Computed values

- AuScS2 [C2/m]: r²SCAN average volume per atom 22.4 Å^3/atom